1. Ca2Be(SO4)F4 (space group Amm2): r2SCAN+U, scaled to measurement energy of Mn²⁺'s emission from r2SCAN+U 2.54 eV
2. Sr2Ca(SO4)F4 (space group Pmma): r2SCAN+U, scaled to measurement energy of Mn²⁺'s emission from r2SCAN+U 2.27 eV
3. β-MgCl2 (space group P-3m1): r2SCAN+U, scaled to measurement energy of Mn²⁺'s emission from r2SCAN+U 1.91 eV
4. Sr4CaO5 (space group C2/m): r2SCAN+U, scaled to measurement energy of Mn²⁺'s emission from r2SCAN+U 2.11 eV
5. Sr2Ca4OF10 (space group R-3m), ion: Mn2+: r2SCAN+U, scaled to measurement energy of Mn²⁺'s emission from r2SCAN+U 2.41 eV
6. diopside (CaMgSi2O6) (space group C2/c), ion: Mn2+, site: Ca: r2SCAN+U, scaled to measurement energy of Mn²⁺'s emission from r2SCAN+U 2.13 eV
7. barium zinc tungstate (space group P-3m1): r2SCAN+U, scaled to measurement energy of Mn²⁺'s emission from r2SCAN+U 1.51 eV
8. Sr2CaF6 (space group Immm): r2SCAN+U, scaled to measurement energy of Mn²⁺'s emission from r2SCAN+U 2.37 eV
9. CsTlMgSnO4 (space group R3): r2SCAN+U, scaled to measurement energy of Mn²⁺'s emission from r2SCAN+U 2.43 eV
10. Ca2BiVO6 (space group Cmc21): r2SCAN+U, scaled to measurement energy of Mn²⁺'s emission from r2SCAN+U 1.84 eV
11. olivine-type CaYGaO4, ion: Mn2+: r2SCAN+U, scaled to measurement energy of Mn²⁺'s emission from r2SCAN+U 1.73 eV
12. MgZn4S5 (space group I-4m2): r2SCAN+U, scaled to measurement energy of Mn²⁺'s emission from r2SCAN+U 2.20 eV